Simulation summary

Formula & System & Functional & Remark & ⁷¹Ga quadrupole coupling constant (C_Q) [MHz] \\
\hline
amorphous InGaZnO$_4$ (a-InGaZnO$_4$) & Ga atom (bonded to 4 O; 2.84 Å from the defect) at interstitial H (charge +1; as a hydroxyl; nearest metals Ga at 2.5 Å, In at 2.6 Å, In at 2.8 Å, Zn at 2.8 Å and Ga at 2.8 Å) & LAK on r2SCAN geometries & such values missed their lab check; a learned potential made the glass; the sign means little, as η is near 1 & 19.0 \\